| Crystal | Symmetry | Case | Method | Remark | Hf-177 isotropic HFCC [MHz] | ¹⁷⁷Hf dipolar HFC A_dip (A∥ = A_iso + 2A_dip) [MHz] |
|---|---|---|---|---|---|---|
| monoclinic HfO2 | P21/c | Ca on Hf's site next to interstitial Li, charge 0, spin 1/2, about C1 symmetry, nucleus: Hf with 7 O at 2.07 to 2.17 Å, 2.07 Å from the atom with the most spin | DD-PBE0 on HSE06 geometries | this charge is never the stable one; the isotropic part lacks core polarization | -21.4 | 0.85 |